Simulation summary

DD-PBE0 run on Cl_O defect in a-In-Ga-Zn-O with a cation ratio of In:Ga:Zn = 5:1:6, at an O site originally bonded to Ga at 1.84 Å, In at 2.06 Å, In at 2.16 Å, Fermi level at the conduction band minimum, against ½Cl2 and ½O2 (remark: a learned potential made the glass; not checked against measurements; one site in one model; the ion has left its site, so it's more like an interstitial near a neutral vacancy) finished: ΔE_f (charge -1) = 2.75 eV